ceria (CeO2) (Fm-3m) by GGA-PBE -> lattice parameter a 5.464 Å, density 7.009 g/cc, average nearest-neighbor distance ⟨d_NN⟩ 2.366 Å [experimental value: a = 5.411 Å (cerianite), density = 7.3 g/cm³ (cubic)]